Simulation summary

| Formula | Symmetry | Theory | Remark | Formation energy from the elements [eV atom⁻¹] |
|---|---|---|---|---|
| monoclinic Cd5Co2Zr4 | P2/m | DFT (PBE) | - | -0.22 |
| tetragonal HgPb2S2Te | I4mm | PBEsol+SOC | doubtful: it includes the strain energy of another functional's geometry | -0.17 |
| cubic Ni2CoW | F-43m | DFT (PBEsol) | - | 0.06 |
| YPdAlO4 | I4mm | DFT (PBE) | - | -2.02 |
| orthorhombic Zn2Cd2TeSe3 | Fmm2 | PET-OMat-S (machine-learned potential) | - | -0.60 |
| monoclinic Ag5In3O4 | P2 | r2SCAN meta-GGA | - | -0.35 |
| hexagonal Ni3Ge2 | P-6m2 | DFT-LDA | doubtful: it includes the strain energy of another functional's geometry | -0.33 |
| trigonal Ge3Sn | P3m1 | TPSS | doubtful: it includes the strain energy of another functional's geometry | 0.08 |